Computed values

crystal; space group; case; functional; remark; result
rock-salt SnSe; Fm-3m; neutral O interstitial, 32-atom cell; DFT (PBEsol); -; calculated HOMO-LUMO gap 0.000 eV
LiHS (lithium bisulfide); No. 26; neutral hydrogen monovacancy (site 2 of 2), supercell size: 24 atoms, reference: pure elements; DFT-LDA; doubtful: it includes the strain energy of another functional's geometry; defect formation enthalpy ΔH_f 1.86 eV
SrCuP; P63/mmc; Mn substituting for Cu, 1 in 8; PW91; -; "electronic density of states near the Fermi level (within about 0.4 eV) 0.236 states/eV per atom; spin polarization near the Fermi level -23.65 %; total spin moment m_s of the cell 4.033 μ_B; maximum local spin moment 3.393 μ_B"
InAlO3; No. 155; neutral antisite indium on the aluminum sublattice, supercell size: 40 atoms, reference: pure elements; PBEsol+D3; doubtful: it includes the strain energy of another functional's geometry; defect formation enthalpy ΔH_f 3.49 eV
Ba3TaTi2O9; No. 164; arsenic incorporated on the oxygen sublattice (next to 2 Ti), site fraction 1/18; r2SCAN meta-GGA; -; electronic density of states near the Fermi level (within about 0.4 eV) 0.157 states/eV per atom
hausmannite (manganomanganic oxide); -; iron incorporated on the manganese sublattice (site 1 of 2), site fraction 1/12; r2SCAN+rVV10; doubtful: it includes the strain energy of another functional's geometry; substitutional energy 1.11 eV
Zn4Se2TeS(100); No. 121; 14.2 Å slab; HSE06@PBE; -; EA 3.71 eV
Ga5AsSb4; I-4; (100) surface, 19.0 Å film; DFT (PBEsol); -; IP 4.75 eV